At the RPBE on rescaled r²SCAN geometries level, interstitial Ar in WN [Pm-3m] (Ar takes a site of N and pushes that atom out, under 1 bar of Ar, if no compound forms) (remark: not checked against measurements; the lowest interstitial has a host atom off its site, which may take a high barrier to reach; in the undisturbed crystal it would dissolve less, bind to vacancies much more strongly and perhaps move faster; the small cell strains the interstitial, raising its energy) shows a common logarithm of the equilibrium Ar-to-host atom ratio in solid solution at 100 °C of -136.7, a common logarithm of the equilibrium Ar-to-host atom ratio in solid solution at 400 °C of -78.5 and a common logarithm of the equilibrium Ar-to-host atom ratio in solid solution at 800 °C of -51.5.